Calculated properties

Task: estimate the HSE06 result for rutile-type vanadium(II) fluoride.
Answer: calculated energy gap 3.07 eV